Within harmonic transition-state theory on optB88-vdW//rev-vdW-DF2, the dissociation of adsorbed CHNH2 into adsorbed CHNH and H on Ni(111) (remark: the same calculation in rev-vdW-DF2 missed its lab check on barriers) is found to have a log10 of the forward rate constant in s⁻¹ (200 °C) of 5.5, a log10 of the forward rate constant in s⁻¹ (300 °C) of 6.9, a log10 of the forward rate constant in s⁻¹ (400 °C) of 7.9 and a log10 of the backward rate constant in s⁻¹ (300 °C, per site at unit coverages) of 3.0.

the reaction Al(C2H5)2* → Al(C2H5)* + C2H5* on Al/Sc-terminated Al3Sc(111) was studied in harmonic transition-state theory on rev-vdW-DF2 (remark: this method missed its lab check on barriers), where its log10 of the forward rate constant in s⁻¹ (200 °C) equals 3.9, its log10 of the forward rate constant in s⁻¹ (300 °C) equals 5.3, its log10 of the forward rate constant in s⁻¹ (400 °C) equals 6.3 and its log10 of the backward rate constant in s⁻¹ (300 °C, per site at unit coverages) equals 5.9.

the reaction AlCl* → Al* + Cl* on Al/Ni-terminated NiAl(110) was studied in harmonic transition-state theory on RPBE//rev-vdW-DF2 (remark: the saddle has no imaginary mode on a rigid slab), where its log10 of the forward rate constant in s⁻¹ (200 °C) equals -3.2, its log10 of the forward rate constant in s⁻¹ (300 °C) equals -0.5, its log10 of the forward rate constant in s⁻¹ (400 °C) equals 1.4, its log10 of the backward rate constant in s⁻¹ (300 °C, per site at unit coverages) equals 12.1 and its log10 of the reaction probability per collision from the gas (300 °C) equals -0.1.

Within harmonic transition-state theory on rev-vdW-DF2, the reaction CH2C(C)C* + O* → CHC(C)C* + OH* on Ru(10-15) (remark: this method missed its lab check on barriers) is found to have a log10 of the forward rate constant in s⁻¹ (200 °C, per site at unit coverages) of -7.3, a log10 of the forward rate constant in s⁻¹ (300 °C, per site at unit coverages) of -3.8, a log10 of the forward rate constant in s⁻¹ (400 °C, per site at unit coverages) of -1.3 and a log10 of the backward rate constant in s⁻¹ (300 °C, per site at unit coverages) of 4.2.

Within harmonic transition-state theory on rev-vdW-DF2, the decomposition of MoI4* into MoI3* and I* over the Mo/Si-terminated (110) facet of MoSi2 in its tetragonal phase (remark: this method missed its lab check on barriers; the saddle has no imaginary mode on a rigid slab) is found to have a log10 of the forward rate constant in s⁻¹ (200 °C) of 7.4, a log10 of the forward rate constant in s⁻¹ (300 °C) of 8.4, a log10 of the forward rate constant in s⁻¹ (400 °C) of 9.1, a log10 of the backward rate constant in s⁻¹ (300 °C, per site at unit coverages) of 10.6 and a log10 of the reaction probability per collision from the gas (300 °C) of 0.0.

Within harmonic transition-state theory on rev-vdW-DF2, the reaction MoCp(NO)* → Mo(NO)* + (Cp)* on Mo(321) (remark: this method missed its lab check on barriers; DFT didn't follow the whole path) is found to have a log10 of the forward rate constant in s⁻¹ (200 °C) of 2.9, a log10 of the forward rate constant in s⁻¹ (300 °C) of 4.8 and a log10 of the forward rate constant in s⁻¹ (400 °C) of 6.2.

the surface reaction IrH(CO)3(ads) + H(ads) → Ir(CO)3(ads) + H2(ads) on Ir(111) was studied in harmonic transition-state theory on rev-vdW-DF2 (remark: this method missed its lab check on barriers; a lower path, on which other bonds change too, may exist), where its log10 of the forward rate constant in s⁻¹ (200 °C, per site at unit coverages) equals 3.9, its log10 of the forward rate constant in s⁻¹ (300 °C, per site at unit coverages) equals 5.8, its log10 of the forward rate constant in s⁻¹ (400 °C, per site at unit coverages) equals 7.1 and its log10 of the backward rate constant in s⁻¹ (300 °C, per site at unit coverages) equals 8.9.

Within harmonic transition-state theory on rev-vdW-DF2, AlH(CH3)F* -> AlH(CH3)* + F* on γ-TiAl(110) with Al termination (remark: this method missed its lab check on barriers) is found to have a log10 of the forward rate constant in s⁻¹ (200 °C) of 7.3, a log10 of the forward rate constant in s⁻¹ (300 °C) of 8.3, a log10 of the forward rate constant in s⁻¹ (400 °C) of 9.0, a log10 of the backward rate constant in s⁻¹ (300 °C, per site at unit coverages) of 11.5 and a log10 of the reaction probability per collision from the gas (300 °C) of 0.0.